{"formula": "InGa₂N₃ (indium gallium nitride)", "sg": "P3m1, no. 156", "case": "Si_{Ga} defect (site 1 of 4), sublattice concentration 1/12", "xc": "PBEsol", "substitution energy E_sub [eV]": -0.40}
{"formula": "In₃NPAs", "sg": "P3m1, no. 156", "case": "C_{N} defect, sublattice concentration 1/4", "xc": "MACE-MPA-0 (machine-learned potential)", "substitution energy E_sub [eV]": 1.48}
{"formula": "GeSi₃", "sg": "Amm2, no. 38", "case": "Sb_{Ge} defect, +0.75% biaxial strain in the (11-20) plane, 1/8 doping", "xc": "PBEsol", "substitution energy E_sub [eV]": 0.86}
{"formula": "Ga₂PSb", "sg": "P3m1, no. 156", "case": "Pb_{Ga} defect (next to 3 P and 1 Sb), sublattice concentration 1/18", "xc": "BLYP", "remark": "doubtful: it includes the strain energy of another functional's geometry", "substitution energy E_sub [eV]": 0.95}
{"formula": "A15 trichromium silicide", "case": "vanadium on the chromium site, sublattice concentration 1/24", "xc": "PBEsol", "substitution energy E_sub [eV]": -0.35}
{"formula": "Al2MnCu", "sg": "P4/mmm", "case": "Co substituting for Cu, 1 in 8", "xc": "MACE-MPA-0 (machine-learned potential)", "substitution energy E_sub [eV]": -0.86}
{"formula": "HfSiTe", "sg": "P4/nmm", "case": "Br substituting for Te, 1 in 8", "xc": "PBE+D3(BJ)", "substitution energy E_sub [eV]": -0.45}
{"formula": "NaAgSc2Te2Se2", "sg": "P4/mmm", "case": "Mg substituting for Ag, 1 in 4", "xc": "r2SCAN", "remark": "doubtful: it includes the strain energy of another functional's geometry", "substitution energy E_sub [eV]": -1.99}